First-principles data

[PBEsol on HSE06 geometries] α-Al2O3 (R-3c), Ga on Al's site next to La on Al's site, charge -1, spin 1/2, about C1 symmetry, nucleus: O with 2 Al at 1.79 to 1.90 Å, 1 Ga at 2.12 Å and 1 La at 2.13 Å, 2.12 Å from the atom with the most spin (remark: this charge is never the stable one): isotropic ¹⁷O HFCC = -38.4 MHz, uniaxial hyperfine constant b of the oxygen-17 nucleus (A∥ = a + 2b) = -6.33 MHz, eQV_zz/h at the ¹⁷O nucleus = 3.70 MHz, atomic spin population (Voronoi partitioning) = 0.046 electrons